DFT results

formula & symmetry & case & functional & remark & principal value of A(²⁵Mg) with the lowest magnitude [MHz] & ²⁵Mg A-tensor eigenvalue ranked second by absolute value [MHz] & magnesium-25 hyperfine interaction along the principal axis of strongest coupling [MHz] \\
\hline
rock-salt magnesium monoxide & - & manganese substitutional on magnesium, charge 0, spin 5/2, about Oh symmetry, nucleus: Mg with 6 O at 2.06 to 2.11 Å, 4.22 Å from the atom with the most spin, mean of 6 alike & HSE & the isotropic part lacks core polarization & -0.32 & -0.32 & -0.58 \\
wurtzite GaN & P63mc & Mg on Ga's site next to Mn on Ga's site, charge -1, spin 2, about Cs symmetry, nucleus: Mg with 4 N at 2.03 to 2.09 Å, part of the defect, 3.13 Å from the atom with the most spin & HSE & the isotropic part lacks core polarization & -0.27 & -0.31 & -0.75 \\